Compound  Space group  Functional  Remark  Highest optical phonon frequency at Γ [1/cm]
Bi2TiAlO6  P4/mmm  SevenNet-l3i5 (machine-learned potential)  without LO-TO splitting  623
YAgOTe  P3m1  MACE-MPA-0 (machine-learned potential)  doubtful: it relaxed to a cell whose proportions differ from the given one's by over 8%; without LO-TO splitting  311